First-principles data

Rb2BaCd2Se3S (Cm)
functional: HSE06
remark: doubtful: the cell and its end members may not have kept one structure
energy of mixing from Rb2BaCd2Se4 and Rb2BaCd2S4 in the C2/m structure: 6.759 meV/atom